Simulation summary

Formula  Symmetry  System  Method  Remark  Result
N dangling bond (backed by three Si) near the interface of Si3N4 on Si(111)  -  5.2 Å into the amorphous Si3N4 from interface 1, total charge 0, reaction: N-H + H′2 → N-H′ + HH′  HSE06 + transition-state theory with a kT/h prefactor  one path at one site in one model; more than one step, with one saddle converged; not checked against measurements  log10 k_f (k_f in s⁻¹, ZPE-corrected) at 125 °C -5.6; log10 k_f (k_f in s⁻¹, ZPE-corrected) at 400 °C 2.2; base-10 logarithm of the reverse rate constant (s⁻¹) including zero-point energy at 125 °C -5.6; base-10 logarithm of the reverse rate constant (s⁻¹) including zero-point energy at 400 °C 2.2
[Cu(C2H3O3)(H2O)] species in an aqueous medium  -  distorted T-shaped, singlet, ligand bound by 1 alcohol OH and 1 carboxyl O, protonated at coordinated alcohol O; ligand, in any protonation state: glycolate  B3LYP-D4/C-PCM with no outer waters  -  Cu–O coordination distance for the bound carboxyl group 1.911 Å; Cu–ligand alcohol OH bond length 2.402 Å; Cu–O(water) bond distance 1.941 Å
Ni  Fm-3m, no. 225  unsupported 2.2-nm-thick nanosheet with (111) faces, made, 11-layer slab  r2SCAN on rescaled PBEsol geometries  not checked against measurements  energy per atom relative to the bulk crystal at 0 K 0.125 eV per atom; excess energy per unit nominal surface area at 0 K 2.11 J/m2
thermal ALD of Cu on Cu(111) from [CuI]3, then HI, then H2  -  doses: 10 Pa for 2 s then 100 Pa for 10 s then 100 Pa for 10 s, with 5 s purges  a mean-field microkinetic model on rev-vdW-DF2 (worse than guessing on published processes)  this model missed its lab check; growth may be false or begin too cold, as the functionals may put it too far downhill; by-products leave only because the model's crowding weakens their binding; self-limited growth  net areal density of Cu atoms added per cycle at 300 °C 0.55 atoms/nm²
adsorbate-free cubic-phase TaN(100) with structural distortion  -  W atom (bonded to 4 N, and to N of the surface) of intact adsorbed W(NtBu)2(NMe2)2, surface coverage 0.65 nm⁻²  RPBE ΔSCF on r2SCAN+rVV10 geometries  not checked against measurements; the thin slab distorts; the surface is metastable, as it has a lower form; the slab is probably too thin, so it may be 0.4 eV off; at best metastable, as a reacted form is lower; a bond of the surface opens; less sure for a transition metal in a compound  core-level W 4f7/2 binding-energy shift (relative to W bonded to 4 N in gaseous W(NtBu)2(NMe2)2, after adding the adsorbate-free surface's work function) -1.98 eV
monoclinic HfO2  P21/c  C on O's site next to In on Hf's site, in its lowest form at each charge  DFT-r2SCAN  the supercell may bias an open shell's anisotropy; not checked against measurements  slope of the defect formation energy versus biaxial strain in the (001) plane (tensile positive) for charge state 0 -103 meV/%; formation energy change per unit tensile strain under [100] uniaxial stress, defect charge 0 -77 meV/%
α-AlF3(01-12) with one extra AlF3 formula unit  -  reaction Al(N2H4)2* + 3 F* → AlF3(N2H4)2(g) at the added Al atom (originally bonded to 5 F), 1.92 nm^2 surface supercell  ωB97M-V//r2SCAN+rVV10  not checked against measurements; a state may be metastable  desorption energy of the etching product 4.48 eV
reaction Ni(tmeda)Cl2* → Ni(CH3N(CH2)CH2CH2N(CH3)CH3)Cl2* + H* on Al/Ni-terminated NiAl(110) precovered with 7.3 CH3 per nm²  -  1.64 nm² cell, tmeda: tetramethylethylenediamine  harmonic transition-state theory on optB88-vdW//rev-vdW-DF2  the same calculation in rev-vdW-DF2 missed its lab check on clean surfaces' barriers; may be too fast, as any rise to the separated fragments isn't counted; further bonds break past the saddle  log10 k_fwd (s⁻¹) at 200 °C 0.5; log10 k_fwd (s⁻¹) at 300 °C 2.7; log10 k_fwd (s⁻¹) at 400 °C 4.3
4H polytype of SiC (P6₃mc) in which magnesium occupies 1.56% of the carbon sites (7.6×10²⁰ dopants per cm³)  -  neutral dopants in a periodic cell, on a hexagonal site adjacent to 4 Si, pure-host r2SCAN lattice, site symmetry m, spin-orbit coupling excluded  HSE06 on r2SCAN geometries  not checked against measurements; another form is close in energy, and other methods may prefer it  magnetic moment per dopant atom 2 μ_B; local spin moment m_Mg 0.09 μ_B; moment carried by the atoms neighbouring magnesium 0.53 μ_B
an O vacancy with added F near the interface of amorphous ZrO2 on amorphous Al2O3  -  0.1 Å into the amorphous Al2O3 from interface 1  DFT-r2SCAN  one site in one model; one charge is only metastable; the glass itself may hold the carrier; the same calculation in HSE06 missed its lab check  thermodynamic charge-state transition energy (+2/+1) measured from the valence band top of amorphous ZrO2 -0.10 eV
gas-phase oxidative addition NbCp(CO)3 + CH3OH → NbH(CH3O)Cp(CO)3  -  -  ωB97X-D3(BJ)  -  partial charge on the product's niobium atom (Hirshfeld scheme) 0.41 e
amorphous indium gallium oxide with an atomic In:Ga ratio of 3:1  -  In atom (bonded to 6 O at 2.10 to 2.44 Å), quenched structure 8, no defects  HSE06 on r2SCAN geometries  such values missed their lab check, which had only other elements; a learned potential made the glass  ¹¹⁵In nuclear quadrupole coupling constant (C_Q) 297 MHz
amorphous indium gallium oxide with an atomic In:Ga ratio of 1:1  -  O atom (bonded to 1 In and 2 Ga; 3.19 Å from the defect) at interstitial H (charge -1; as H on metal; nearest metals Ga at 1.7 Å, In at 1.8 Å, Ga at 2.7 Å, In at 3.1 Å and Ga at 3.3 Å)  HSE06 on r2SCAN geometries  such values missed their lab check; a learned potential made the glass; usually not the lowest form at this charge; includes a lasting rearrangement of the glass  ¹⁷O quadrupolar coupling constant C_Q 5.87 MHz
MoS2  -  knocked-on molybdenum atom, 2H, 6-fold S-coordinated PKA, 150 atoms, T = 0 K, r2SCAN+rVV10 lattice constants, PKA direction [-1 0.52 0.48 0.11] at 36° to a bond, impact parameter 0.9 Å on the Mo atom 3.0 Å ahead, one run, E_PKA = 32.6 eV  r2SCAN molecular dynamics  -  potential energy relative to the perfect crystal at 69.84 fs 23.54 eV; potential energy relative to the perfect crystal at 102.45 fs 21.41 eV; potential energy relative to the perfect crystal at 152.5 fs 23.55 eV; potential energy relative to the perfect crystal at 226.63 fs 21.64 eV; potential energy relative to the perfect crystal at 340.13 fs 21.15 eV; potential energy relative to the perfect crystal at 510.38 fs 18.15 eV
fluorinated wurtzite ZnO(10-10), with 11.9 F per nm²  -  Ti atom (in Cl3Ti; bonded to 3 Cl, and to O and F of the surface) of reacted TiCl4 (split into Cl3Ti (on F, O and Zn) and Cl (on Zn)), coverage 0.75 per nm²  r2SCAN on r2SCAN+rVV10 geometries  the surface is metastable, as it has a lower form; other products may be lower  net Bader charge of the titanium atom in the ground state 2.15 e
clean Mo(110)  -  band of the antisymmetric Si-C stretch of CH3 bonded to Mo and Si (one mode per cell) at the reacting site before the step F* + SiMe3* → SiMe3F (earlier: SiMe3F dissociates at its bond to F), supercell cross-section 1.1 nm²  rev-vdW-DF2  not checked against measurements  surface-normal component of the infrared intensity per cell 0.0 km/mol